First-principles data

[SCAN] InGa₃Al₂N₆ (P3m1): hole effective mass (harmonic mean over directions) = 0.616 m0